{"formula": "NpBr3 (neptunium tribromide)", "sg": "P6_3/m", "xc": "LDA+U", "net magnetic moment [μB/atom]": 1.0}